Computed values

1. In2AgZn (space group Pm): PBEsol (remark: without LO-TO splitting) highest phonon wavenumber at q = 0 (without LO–TO splitting) 173 cm-1
2. CdHfN2 (space group R-3m), -0.8% biaxial strain in the (0001) plane: LDA E_strain 2.468 meV/atom, mean biaxial stress (tension positive) -3.775 GPa
3. K2Ag4BiAs (space group Pmm2): r2SCAN average DOS within approximately ±0.2 eV of the Fermi level 0.083 states/eV per atom
4. CaLa2Ga3 (space group P4/mmm), -2.4% strain applied along the [001] axis: LDA theoretical E_gap 0.0 eV
5. Sr2Ta2O7 (strontium pyrotantalate) (space group C2/m): PET-OMAD-S (machine-learned potential) incompressibility 88 GPa
6. Sr2BiSbO6 (space group R-3): r2SCAN calculated density 6.754 g/cm^3, avg. NN distance rNN 2.131 Å, cell parameter a 6.005 Å, lattice parameter c 14.22 Å, mean Sr–neighbor distance (6 nearest neighbors) 2.650 Å
7. Zr4NiPd (space group P4/mmm): PBEsol theoretical E_gap 0.0 eV
8. MoAlO4 (space group Cmmm): r2SCAN (remark: without LO-TO splitting) highest phonon wavenumber at q = 0 (without LO–TO splitting) 864 cm-1